Relaxed structures from a DFT study of these cases:
- an O vacancy with added N near the interface of amorphous HfO2 on amorphous Al2O3
- an O vacancy near the interface of amorphous HfO2 on amorphous Al2O3

They can include metastable forms and reference structures, such as a clean host or a free molecule. Learned potentials proposed many of the starting structures, and made any amorphous part.

A periodic cell (Al52Hf40NO157, charge +1), relaxed in r2SCAN:
250
Lattice="11 0 0 0 11 0 0 0 23.3476" pbc="T T T"
Al 7.789 5.737 -0.001
Al 3.312 7.171 0.032
O 0.755 4.521 0.155
Hf 0.057 6.563 0.258
Hf 1.2 9.504 0.336
O 2.424 0.175 0.543
Hf 4.698 2.297 0.454
O 9.668 3.094 0.513
O 3.765 5.463 0.542
O 7.118 7.257 0.645
Hf 8.171 1.853 0.807
Hf 4.512 10.001 0.992
Hf 8.062 8.946 1.071
O 1.749 7.617 1.18
O 10.053 8.245 1.156
O 4.42 7.843 1.342
O 8.595 10.995 1.479
O 7.476 4.984 1.604
O 0.976 1.948 1.67
O 6.319 9.83 1.799
Hf 5.363 5.833 1.859
O 4.413 1.148 2.022
O 5.067 3.764 1.964
O 10.18 5.65 2.021
Hf 0.055 3.772 2.15
O 0.891 9.881 2.351
O 7.062 1.785 2.644
Hf 2.332 0.734 2.748
O 3.446 9.949 2.699
O 1.648 4.435 3.009
Hf 2.887 8.023 3.103
Hf 10.655 8.377 3.152
O 8.445 9.052 3.167
Hf 8.445 5.299 3.337
O 3.91 6.314 3.345
Hf 7.388 10.904 3.349
O 6.6 6.49 3.507
O 9.536 3.507 3.551
Hf 5.269 2.644 3.679
O 1.161 7.203 3.704
O 3.436 1.873 4.11
O 9.428 7 4.195
O 1.217 0.893 4.421
O 7.077 4.022 4.358
O 8.92 0.59 4.522
O 4.498 4.27 4.58
Hf 2.579 5.162 4.564
Hf 7.465 7.978 4.75
O 6.347 9.788 4.723
O 3.192 8.478 5.031
O 10.773 9.2 4.987
Hf 8.36 2.551 5.074
O 6.42 1.643 5.23
Hf 10.731 0.159 5.484
O 1.836 3.553 5.54
Hf 5.754 5.595 5.567
O 7.762 6.093 5.754
O 5.721 7.606 5.852
O 1.377 6.121 6.05
Hf 4.627 9.345 6.027
O 4.148 0.309 6.059
Hf 2.582 1.655 6.06
Hf 10.534 7.245 6.098
O 10.255 2.132 6.204
O 10.069 5.169 6.169
O 8.569 8.681 6.227
O 3.843 5.692 6.616
O 1.382 0.072 6.818
O 4.242 2.843 6.829
O 8.122 3.252 6.929
Hf 0.645 4.209 7.027
Hf 5.591 1.341 7.253
O 0.9 8.254 7.361
O 9.868 10.726 7.409
O 6.281 5.063 7.484
Hf 8.402 5.17 7.521
Hf 2.588 7.024 7.636
Hf 7.894 9.949 7.562
O 7.667 0.948 7.663
O 5.848 10.211 7.654
O 1.593 2.509 7.828
O 9.536 6.994 7.861
O 3.687 8.771 7.87
Hf 9.41 1.887 8.12
Hf 4.597 4.236 8.257
O 1.502 5.437 8.432
Hf 0.614 10.025 8.366
O 10.099 3.89 8.456
O 3.829 0.929 8.596
O 5.82 2.709 8.921
O 4.031 6.026 9.241
O 8.396 9.357 9.323
O 10.952 0.91 9.394
Hf 4.27 10.125 9.428
Hf 2.163 1.782 9.635
O 8.403 5.502 9.617
O 3.21 3.621 9.687
O 2.092 10.461 9.723
Hf 9.451 7.416 9.829
O 5.737 8.587 9.944
O 10.988 8.774 9.919
O 8.865 2.337 10.067
O 2.267 7.404 10.095
O 5.87 0.125 10.343
Hf 2.138 5.307 10.328
O 0.842 3.718 10.518
Hf 9.667 4.173 10.528
O 10.759 6.107 10.801
Hf 4.431 7.347 10.763
Hf 5.505 2.18 10.892
Hf 7.205 9.729 10.986
O 3.665 1.47 11.206
O 3.628 9.16 11.246
Hf 10.174 0.955 11.332
O 8.171 7.865 11.274
Hf 1.504 9.02 11.361
O 5.253 4.012 11.477
O 1.25 1.47 11.65
O 8.299 0.277 11.754
O 3.385 5.939 12.065
O 5.883 6.697 12.126
O 10.947 10.175 12.088
O 10.176 2.867 12.194
Al 0.938 3.205 12.244
Al 10.749 6.176 12.623
Al 2.747 1.177 12.723
O 6.487 1.911 12.702
Al 5.2 5.184 12.729
N 9.162 5.127 12.773
Al 7.373 7.408 12.82
O 1.036 7.488 12.776
O 6.864 9.169 12.94
O 1.015 4.915 12.964
O 2.103 10.401 13.21
O 9.037 6.666 13.306
Al 8.069 1.188 13.367
O 2.3 2.881 13.387
Al 2.47 6.622 13.518
O 4.221 0.588 13.642
O 9.835 0.742 13.665
O 6.51 4.487 13.893
Al 0.322 10.653 13.865
O 3.464 8.083 13.973
Al 8.233 4.316 14.133
Al 5.626 1.448 14.186
Al 3.561 9.951 14.248
O 8.541 2.641 14.396
O 4.479 5.64 14.385
O 6.992 0.362 14.6
Al 1.624 4.076 14.677
O 6.724 7.328 14.678
Al 6.803 9.592 14.664
O 0.891 1.173 14.872
Al 10.239 2.082 14.899
Al 4.847 7.438 14.943
O 2.035 5.825 15.086
O 10.875 3.814 15.222
O 5.118 9.397 15.242
O 10.812 9.613 15.203
Al 5.426 4.423 15.283
O 5.248 2.632 15.501
O 8.217 9.128 15.637
O 8.416 5.173 15.748
Al 8.202 7.276 15.84
O 3.094 10.784 15.778
Al 2.208 1.317 16.033
O 2.438 3.174 16.002
O 9.992 7.027 16.121
O 9.72 1.183 16.345
Al 10.289 5.162 16.381
Al 9.311 10.383 16.368
Al 0.057 8.414 16.483
O 4.276 7.159 16.601
Al 2.352 6.245 16.825
O 5.874 4.851 16.941
Al 4.306 10.242 17.022
O 1.63 7.894 17.153
Al 5.565 2.262 17.277
O 0.758 5.474 17.322
O 7.281 2.829 17.405
Al 7.678 4.685 17.368
O 7.365 7.065 17.435
O 5.384 0.574 17.537
Al 8.579 1.65 17.575
O 10.341 9.635 17.63
O 8.028 10.983 17.602
O 2.538 1.513 17.741
Al 5.6 7.503 17.74
Al 2.562 3.347 17.799
O 9.577 4.385 17.887
O 3.212 5.115 17.94
O 5.489 9.209 17.925
O 2.936 10.041 18.211
O 4.448 3.098 18.449
Al 4.922 4.913 18.512
Al 6.74 10.311 18.591
Al 2.091 8.631 18.702
O 1.154 3.503 18.923
Al 0.184 5.027 19.004
O 7.636 5.125 19.11
O 9.181 2.051 19.156
O 5.325 6.548 19.16
Al 10.677 10.348 19.228
Al 2.68 0.485 19.263
Al 7.992 7.005 19.26
O 7.57 8.893 19.426
O 0.845 0.615 19.528
O 9.712 6.928 19.487
Al 8.824 3.834 19.604
O 0.676 8.981 19.699
O 3.066 7.905 19.943
O 1.114 6.251 19.951
O 6.694 0.427 20.089
Al 0.971 2.282 20.191
O 2.729 1.981 20.294
O 5.342 4.431 20.302
Al 3.959 3.193 20.434
O 9.443 10.761 20.392
Al 8.263 1.262 20.526
O 10.278 4.248 20.533
Al 10.991 7.547 20.465
O 3.784 10.642 20.534
Al 2.688 6.306 20.786
O 7.83 3.027 20.855
Al 5.741 6.109 20.988
O 7.262 7.031 20.986
O 2.968 4.529 21.134
Al 3.985 8.884 21.145
Al 7.245 8.779 21.154
Al 5.287 0.307 21.269
O 5.067 2.242 21.445
O 5.659 9.392 21.552
Al 6.389 3.496 21.652
O 4.332 6.972 21.723
O 0.471 2.421 21.907
Al 9.547 10.632 22.14
O 0.066 8.087 22.176
O 8.486 1.022 22.312
Al 10.384 3.888 22.349
O 6.425 5.115 22.402
O 1.945 6.36 22.434
O 8.377 9.321 22.426
O 9.451 5.553 22.724
O 3.117 8.976 22.782
Al 2.51 4.576 22.917
O 0.087 10.963 22.886
O 5.176 0.401 23.051
O 2.83 2.809 23.24
Al 1.348 1.563 23.28
O 6.626 2.744 23.311

A periodic cell (Al52Hf40NO157, charge +1), relaxed in r2SCAN:
250
Lattice="11 0 0 0 11 0 0 0 23.3476" pbc="T T T"
Al 3.332 7.162 0.028
O 0.763 4.515 0.157
Hf 0.072 6.556 0.256
Hf 1.208 9.496 0.326
O 2.432 0.168 0.538
Hf 4.71 2.299 0.453
O 9.674 3.093 0.51
O 3.781 5.455 0.546
O 7.114 7.252 0.646
Hf 8.177 1.851 0.798
Hf 4.517 9.998 0.977
Hf 8.069 8.939 1.056
O 1.756 7.615 1.188
O 10.055 8.233 1.152
O 4.428 7.834 1.348
O 8.595 10.992 1.47
O 7.49 4.99 1.602
O 0.98 1.94 1.669
O 6.324 9.821 1.785
Hf 5.386 5.834 1.852
O 4.419 1.151 2.022
O 5.081 3.764 1.973
O 10.197 5.651 2.031
Hf 0.057 3.766 2.143
O 0.893 9.875 2.348
Hf 2.332 0.722 2.742
O 7.075 1.782 2.657
O 3.452 9.945 2.684
O 1.658 4.425 3
Hf 2.906 8.019 3.095
Hf 10.672 8.354 3.139
O 8.45 9.047 3.156
Hf 8.452 5.298 3.341
Hf 7.39 10.889 3.329
O 3.934 6.313 3.366
O 9.534 3.499 3.541
O 6.603 6.494 3.502
Hf 5.268 2.637 3.682
O 1.185 7.187 3.707
O 3.44 1.846 4.118
O 9.43 7.006 4.192
O 1.207 0.888 4.413
O 7.072 4.019 4.35
O 8.908 0.573 4.527
O 4.483 4.253 4.591
Hf 2.573 5.168 4.55
Hf 7.467 7.987 4.744
O 6.338 9.793 4.711
O 3.2 8.504 5.019
O 10.774 9.185 4.977
Hf 8.35 2.538 5.058
O 6.408 1.652 5.262
Hf 10.727 0.144 5.473
O 1.838 3.551 5.531
Hf 5.736 5.603 5.541
O 7.757 6.095 5.726
O 5.724 7.613 5.855
Hf 4.629 9.349 6.032
O 4.141 0.314 6.103
Hf 2.574 1.653 6.054
O 10.071 5.164 6.123
O 1.377 6.12 6.051
Hf 10.535 7.246 6.09
O 10.246 2.107 6.194
O 8.554 8.693 6.233
O 3.841 5.702 6.626
O 1.375 0.073 6.813
O 4.226 2.836 6.853
O 8.121 3.232 6.918
Hf 0.649 4.22 7.005
Hf 5.588 1.348 7.28
O 0.904 8.258 7.348
O 6.28 5.042 7.442
O 9.864 10.726 7.422
Hf 8.397 5.166 7.466
Hf 2.575 7.03 7.645
Hf 7.885 9.957 7.578
O 7.665 0.955 7.734
O 5.846 10.22 7.671
O 1.572 2.507 7.835
O 9.543 6.981 7.845
O 3.679 8.774 7.872
Hf 9.428 1.879 8.107
Hf 4.607 4.239 8.253
O 10.095 3.885 8.388
O 1.487 5.436 8.434
Hf 0.615 10.018 8.363
O 3.822 0.944 8.659
O 5.81 2.718 8.964
O 4.05 6.01 9.273
O 8.346 9.355 9.349
O 10.966 0.895 9.416
Hf 4.236 10.113 9.451
Hf 2.12 1.762 9.639
O 8.358 5.506 9.558
O 3.201 3.599 9.669
O 2.071 10.473 9.733
Hf 9.387 7.451 9.824
O 10.956 8.771 9.891
O 5.71 8.59 9.967
O 8.974 2.339 10.12
O 2.241 7.394 10.053
Hf 2.195 5.302 10.307
O 5.792 0.12 10.42
Hf 9.664 4.239 10.433
O 0.818 3.805 10.57
Hf 4.416 7.35 10.804
Hf 5.379 2.181 10.924
O 10.571 6.181 10.891
Hf 7.156 9.728 11.03
Hf 10.131 0.946 11.348
O 3.524 1.495 11.266
O 8.172 7.857 11.345
O 3.574 9.142 11.255
Hf 1.441 8.98 11.371
O 5.162 4.011 11.524
O 8.247 0.297 11.771
O 1.084 1.598 11.775
O 10.891 10.188 12.039
O 3.303 5.974 12.074
O 5.861 6.701 12.145
Al 0.943 3.374 12.308
O 10.144 3.147 12.416
N 9.34 4.456 12.559
O 6.405 1.903 12.716
Al 10.48 6.181 12.724
Al 2.63 1.244 12.808
Al 5.195 5.189 12.765
O 0.881 7.545 12.779
Al 7.357 7.416 12.897
O 6.8 9.177 12.952
O 0.947 5.062 13.054
O 2.034 10.408 13.181
Al 8 1.194 13.397
O 2.3 3.01 13.406
Al 2.277 6.609 13.494
O 9.83 0.805 13.605
O 8.89 6.724 13.629
O 4.105 0.637 13.705
Al 0.286 10.665 13.846
O 6.56 4.541 13.873
O 3.351 8.062 13.975
Al 8.278 4.338 14.094
Al 5.564 1.428 14.21
Al 3.47 9.944 14.253
O 8.491 2.632 14.437
O 4.481 5.597 14.403
O 6.934 0.333 14.604
O 6.601 7.396 14.717
Al 6.74 9.54 14.699
O 0.9 1.204 14.82
Al 1.627 4.111 14.756
Al 10.219 2.106 14.892
Al 4.742 7.408 14.929
O 2.048 5.842 15.127
O 10.866 3.824 15.239
O 5.019 9.424 15.227
O 10.797 9.636 15.194
Al 5.482 4.424 15.278
O 5.263 2.645 15.507
Al 8.293 7.213 15.632
O 8.215 9.111 15.606
O 8.453 5.147 15.737
O 2.996 10.742 15.801
O 2.424 3.159 16.035
Al 2.174 1.304 16.056
O 10.055 7.017 16.128
O 9.727 1.171 16.323
Al 10.311 5.177 16.41
Al 9.291 10.364 16.361
Al 0.072 8.427 16.48
O 4.245 7.144 16.611
O 5.875 4.869 16.942
Al 2.383 6.259 16.857
Al 4.298 10.213 16.982
O 1.635 7.903 17.168
Al 5.583 2.259 17.281
O 0.792 5.458 17.346
O 7.289 2.855 17.419
Al 7.682 4.785 17.372
O 7.439 6.979 17.366
O 5.367 0.563 17.513
Al 8.58 1.662 17.55
O 10.344 9.643 17.624
O 8.02 10.994 17.578
Al 5.664 7.463 17.666
O 2.531 1.501 17.758
Al 2.571 3.341 17.824
O 5.534 9.179 17.832
O 9.594 4.419 17.914
O 3.221 5.112 17.983
O 2.978 10.026 18.23
O 4.46 3.09 18.454
Al 4.936 4.915 18.516
Al 6.732 10.302 18.552
Al 2.108 8.63 18.71
O 1.16 3.491 18.945
Al 0.191 5.016 19.018
O 9.194 2.042 19.137
O 7.64 5.13 19.138
O 5.375 6.561 19.131
Al 8.007 7.007 19.238
Al 10.686 10.343 19.223
Al 2.699 0.472 19.269
O 7.563 8.884 19.392
O 0.861 0.599 19.544
O 9.719 6.948 19.501
Al 8.823 3.827 19.589
O 0.69 8.981 19.7
O 1.113 6.239 19.975
O 3.073 7.89 19.951
O 6.696 0.412 20.07
Al 0.986 2.264 20.2
O 2.745 1.97 20.302
O 5.339 4.441 20.302
Al 3.969 3.191 20.432
O 9.445 10.751 20.384
Al 8.265 1.253 20.502
O 10.269 4.239 20.541
Al 0.004 7.55 20.47
O 3.794 10.631 20.548
O 7.823 3.009 20.831
Al 2.696 6.292 20.787
Al 5.769 6.118 20.969
O 7.285 7.043 20.986
O 2.973 4.517 21.145
Al 7.261 8.787 21.129
Al 4.003 8.871 21.144
Al 5.3 0.302 21.266
O 5.079 2.243 21.445
Al 6.399 3.497 21.642
O 5.675 9.389 21.556
O 4.352 6.964 21.72
O 0.482 2.415 21.912
Al 9.555 10.636 22.132
O 0.096 8.093 22.184
O 8.491 1.024 22.301
Al 10.393 3.884 22.343
O 6.447 5.115 22.388
O 1.962 6.354 22.444
O 8.39 9.32 22.416
O 9.467 5.557 22.73
O 3.134 8.967 22.785
Al 2.52 4.568 22.922
O 0.093 10.96 22.887
O 5.191 0.405 23.051
Al 1.357 1.557 23.279
O 2.838 2.804 23.251
O 6.636 2.752 23.311
Al 7.801 5.742 23.337

A periodic cell (Al52Hf40NO157, charge -1), relaxed in r2SCAN:
250
Lattice="11 0 0 0 11 0 0 0 23.3476" pbc="T T T"
Al 7.779 5.744 0.013
Al 3.322 7.171 0.041
O 0.744 4.533 0.154
Hf 0.048 6.585 0.226
Hf 4.687 2.287 0.444
Hf 1.178 9.529 0.364
O 2.393 0.199 0.528
O 9.649 3.115 0.517
O 3.753 5.46 0.545
O 7.145 7.283 0.62
Hf 8.162 1.854 0.757
Hf 8.08 8.977 1.017
Hf 4.516 10 0.988
O 10.077 8.289 1.11
O 1.707 7.623 1.228
O 8.599 0.011 1.435
O 4.422 7.822 1.361
O 7.464 5.002 1.615
O 0.969 1.978 1.668
O 6.331 9.833 1.757
Hf 5.353 5.82 1.885
O 4.402 1.127 2.005
O 5.052 3.752 1.96
O 10.207 5.703 2.028
Hf 0.063 3.812 2.166
O 0.847 9.915 2.357
O 7.049 1.775 2.578
O 3.394 9.938 2.639
Hf 2.321 0.744 2.747
O 1.636 4.433 3.083
Hf 2.893 8.011 3.129
Hf 10.651 8.331 3.129
O 8.463 9.057 3.121
Hf 7.404 10.911 3.327
Hf 8.434 5.311 3.379
O 3.901 6.301 3.374
O 6.578 6.492 3.488
O 9.547 3.533 3.561
Hf 5.308 2.637 3.677
O 1.175 7.204 3.84
O 3.479 1.846 4.127
O 9.435 7.023 4.176
O 7.06 3.977 4.316
O 8.97 0.569 4.449
O 1.238 0.921 4.415
O 4.503 4.249 4.588
Hf 2.603 5.141 4.647
O 6.324 9.773 4.637
Hf 7.492 7.988 4.722
O 3.266 8.593 4.977
O 10.78 9.175 4.968
Hf 8.398 2.514 5.063
O 6.48 1.58 5.173
Hf 10.756 0.148 5.482
O 1.844 3.571 5.63
Hf 5.787 5.576 5.555
O 7.828 6.023 5.612
O 5.757 7.585 5.841
Hf 4.704 9.363 6.033
Hf 2.635 1.688 6.077
O 10.254 5.246 6.141
Hf 10.768 7.281 6.095
O 4.188 0.329 6.178
O 10.222 2.031 6.216
O 1.542 6.138 6.216
O 8.47 8.694 6.241
O 3.917 5.634 6.671
O 1.435 0.137 6.8
O 8.153 3.305 6.85
O 4.344 2.843 6.881
Hf 0.772 4.296 7.24
Hf 5.701 1.367 7.298
O 6.4 5.079 7.419
Hf 8.542 5.221 7.413
O 1.06 8.29 7.394
O 9.96 10.576 7.353
O 7.784 0.97 7.633
Hf 7.994 9.969 7.625
O 5.956 10.219 7.653
Hf 2.73 6.988 7.841
O 9.666 7.056 7.836
O 1.738 2.554 7.925
O 3.796 8.787 7.875
Hf 9.463 2.015 8.17
O 10.104 3.925 8.341
Hf 4.739 4.295 8.289
Hf 0.703 10.066 8.359
O 1.579 5.464 8.703
O 4.165 1.015 8.812
O 6.149 2.797 8.898
O 4.346 6.141 9.16
O 10.837 0.906 9.344
O 8.457 9.401 9.425
Hf 4.366 10.099 9.428
O 8.239 5.66 9.474
O 2.194 10.545 9.664
Hf 2.328 1.97 9.786
O 3.797 3.375 9.841
Hf 9.445 7.504 9.82
O 0.052 8.82 9.921
O 2.395 7.455 9.987
O 5.817 8.593 10.013
O 8.812 2.404 10.195
O 5.991 0.138 10.373
O 1.281 3.714 10.629
Hf 5.365 2.091 10.729
Hf 7.91 4.15 10.728
Hf 1.531 5.734 10.821
Hf 4.483 7.31 10.764
O 10.568 6.298 10.985
Hf 7.246 9.719 11.087
O 3.702 9.174 11.209
Hf 10.187 0.947 11.285
O 5.934 4.103 11.304
O 3.659 1.368 11.387
O 8.226 7.844 11.375
Hf 1.589 9.127 11.367
O 1.256 1.44 11.543
O 8.366 0.255 11.914
O 3.447 5.753 12.033
O 10.892 10.238 12.137
Al 0.813 3.182 12.25
O 5.915 6.684 12.168
N 8.683 4.665 12.44
O 1.477 7.395 12.399
O 6.319 1.815 12.674
Al 5.251 5.134 12.679
Al 10.016 5.875 12.682
Al 2.607 1.179 12.814
O 10.367 2.275 12.816
O 0.609 4.926 12.872
Al 7.4 7.425 12.929
O 6.824 9.182 12.999
O 2.104 10.354 13.124
O 2.179 2.95 13.388
Al 7.958 1.011 13.498
Al 2.633 6.61 13.534
O 8.953 6.951 13.762
O 4.014 0.674 13.852
O 6.323 4.345 13.946
Al 0.248 10.474 13.919
O 3.501 8.105 13.972
Al 8.068 4.157 14.083
Al 5.496 1.472 14.208
O 4.413 5.684 14.349
Al 3.46 9.946 14.301
O 9.5 0.174 14.37
O 8.41 2.487 14.42
O 6.78 0.328 14.683
Al 1.488 4.056 14.687
O 6.613 7.39 14.738
Al 6.732 9.543 14.749
O 0.852 1.044 14.773
Al 10.187 2.025 14.776
O 0.325 9.09 14.907
O 1.984 5.783 15.017
Al 4.816 7.466 14.98
O 10.762 3.818 15.173
Al 5.253 4.422 15.326
O 5.03 9.423 15.316
O 5.132 2.633 15.577
Al 8.317 7.255 15.598
O 8.355 5.071 15.68
O 8.209 9.137 15.662
O 2.945 10.669 15.858
Al 2.103 1.236 16.033
O 2.287 3.11 15.993
Al 9.191 10.617 16.182
O 9.97 6.963 16.266
Al 10.213 5.114 16.373
Al 0.061 8.368 16.418
O 9.851 1.434 16.463
O 4.224 7.145 16.608
Al 2.282 6.199 16.796
O 5.772 4.886 16.945
Al 4.275 10.191 17.017
O 1.597 7.815 17.201
Al 5.534 2.245 17.318
O 0.732 5.369 17.284
O 10.38 9.811 17.344
Al 7.588 4.83 17.35
O 7.374 6.947 17.369
O 8.004 0.135 17.521
O 7.217 2.899 17.46
O 5.339 0.546 17.573
Al 8.606 1.814 17.573
O 2.493 1.484 17.738
Al 5.612 7.455 17.69
Al 2.461 3.317 17.779
O 9.508 4.421 17.912
O 3.157 5.064 17.892
O 5.519 9.172 17.886
O 2.949 10.003 18.263
O 4.396 3.08 18.485
Al 4.848 4.905 18.515
Al 6.736 10.354 18.497
Al 2.051 8.609 18.694
O 1.09 3.489 18.944
Al 0.121 5.027 18.992
Al 10.613 10.386 19.046
O 7.561 5.156 19.138
O 5.239 6.555 19.138
O 9.185 2.104 19.186
Al 7.99 7.019 19.198
Al 2.649 0.469 19.267
O 7.613 8.93 19.331
O 0.812 0.589 19.512
O 9.696 6.879 19.468
O 0.545 8.972 19.543
Al 8.755 3.877 19.607
O 1.087 6.241 19.939
O 2.963 7.94 20.016
O 6.678 0.423 20.06
Al 0.913 2.251 20.183
O 2.674 1.969 20.304
O 5.277 4.45 20.313
O 9.42 10.772 20.293
Al 3.904 3.187 20.422
Al 10.962 7.557 20.415
Al 8.234 1.283 20.485
O 10.214 4.272 20.551
O 3.743 10.654 20.568
O 7.753 3.029 20.824
Al 2.648 6.314 20.798
Al 5.732 6.136 20.948
O 7.227 7.09 20.909
O 2.919 4.532 21.137
Al 7.245 8.831 21.062
Al 5.27 0.312 21.245
Al 3.96 8.897 21.159
O 5.025 2.246 21.435
O 5.65 9.403 21.501
Al 6.337 3.523 21.632
O 4.32 6.98 21.72
O 0.442 2.429 21.907
Al 9.565 10.636 22.038
O 0.067 8.091 22.122
O 8.511 1.035 22.258
Al 10.362 3.901 22.347
O 6.442 5.148 22.365
O 8.378 9.345 22.356
O 1.938 6.379 22.456
O 9.439 5.569 22.737
O 3.121 8.977 22.82
O 0.079 10.952 22.843
Al 2.496 4.581 22.92
O 5.175 0.399 23.034
O 2.819 2.818 23.241
Al 1.334 1.585 23.275
O 6.602 2.761 23.285
